First-principles data

DFT-r2SCAN gives Pt4PdCo (P4/mmm, #123) a net magnetic moment μ of 0.6 μB per atom.
DFT-r2SCAN gives CuTbPbSe3 (Pnma, #62) a ratio of bulk modulus to shear modulus of 2.02, a P-wave velocity VP of 3.38 km/s, a vt of 1.84 km/s, a Debye-averaged speed of sound of 2.06 km/s, a Debye characteristic temperature of 211 K and a κph,min of 0.47 W/mK.
DFT-r2SCAN predicts that Ga3CoY3Si2 (P-62m, #189) has a V/N of 19 Å³ per atom.
DFT-r2SCAN predicts that PuNi2Si2 (I4/mmm) has a mean Bader basin volume V_Bader of Pu of 19.1 Å³, a mean Bader basin volume V_Bader of Ni of 13.3 Å³ and a mean Bader basin volume V_Bader of Si of 14.6 Å³.
r²SCAN+rVV10 predicts that UAc2NaS6 (R3, #146) has a convex hull distance ΔE_hull of 90 meV/atom, a cohesive energy Ec of 5.35 eV/atom, a crystal density of 5.58 g/cm3 and a heat of formation with spin-orbit effects included of -2.034 eV/atom.
r²SCAN+rVV10 predicts that Sn2UK2S6 (C2/m, #12) has a number of electrons in occupied 3p states per K atom of 6.0, a VBM-referenced center of mass of the occupied K 3p partial DOS of -13.74 eV, a number of electrons in occupied 6d states per U atom of 2.9, a number of electrons in occupied 5f states per U atom of 2.7, a VBM-referenced center of mass of the occupied U 5f partial DOS of -1.46 eV and a number of electrons in occupied 5s states per Sn atom of 1.8.
DFT-r2SCAN predicts that SnGa2Pd2Sc (P-3m1, #164) has a first-neighbor distance r(Pd–Ga) of 2.59 angstrom, a first-neighbor distance r(Sc–Ga) of 2.85 angstrom and a first-neighbor distance r(Pd–Sn) of 2.99 angstrom.
DFT-r2SCAN predicts that Cu3Ti2 (P4/nmm, #129) (remark: metallic, and in good metals electrons carry most of the heat) has a ratio of bulk modulus to shear modulus of 2.29, a P-wave velocity VP of 5.82 km/s, a vt of 3.06 km/s, a Debye-averaged speed of sound of 3.42 km/s, a Debye characteristic temperature of 427 K and a κph,min of 1.2 W/mK.